DFT results

Formula	Space group	Case	Theory	K0 [GPa]
Cu3O4Rb2	C2/m	-	r2SCAN+U	51
TiNb3Al8	I4/mmm	-	r²SCAN	133
As2HgSn	I-42d	-	r2SCAN+rVV10	58
RuTeS	Pbca	-	r²SCAN	139
ordered Na0.2Li0.8Mg0.8Zn1.2AlTe4	I-4	-	r²SCAN	38
Ni5Al4Si4	P-43m	-	r²SCAN	167
K3B9C19N4	P-6m2	-	r²SCAN	92
LaPt	Cmcm	-	r²SCAN	90
ReRh3W2	P2/c	-	r²SCAN	326
Ag2MgO4Sn	C2/c	-	r2SCAN+rVV10	129
Al3Cs3Sb4	P21/c	-	r²SCAN	19
Hf6Lu7N14Sc	P1	-	r²SCAN	229
TmRh2P2	I4/mmm	-	r²SCAN	187
Bi2SbSe4	C2/m	-	r2SCAN+rVV10	41
Sc6HfNb5O24	P-1	-	r²SCAN	174
Al6Ba2La4NaZn14	I4/mmm	-	r2SCAN+rVV10	39
CsN15Si6Ta6	P-62m	-	r²SCAN	124
PbBiMn2AlO8	Cm	-	r2SCAN+U+rVV10	94
CeK2O10Y2Zr2	I4/mmm	-	r²SCAN	110
scandium disilicide (ScSi2)	Cmcm	-	r²SCAN	93
YZrRe2Os2	C2/m	-	r²SCAN	241
Al16CdHf16Ni31	I-43m	-	GGA-PBEsol	171
β′-Mg7Y	-	spin-unpolarized	r²SCAN	42
Ti2Co2SnSb	P-4m2	-	r²SCAN	138
GePd4Sc3	Im-3m	-	r²SCAN	123
BeCa7Mn8O48Te8	P3	-	r2SCAN+U	104
MgNiO3	P-31c	-	r2SCAN+U+rVV10	188
CsMo3Se3	P63/m	-	r2SCAN+rVV10	37
Ba3O9Ru2	Cmcm	-	r²SCAN	65
Mg3In6Te8	P-3m1	-	r2SCAN+rVV10	35
Al3Ru4	R-3	-	r²SCAN	231
chalcopyrite CdSnP2	I-42d	-	r²SCAN	65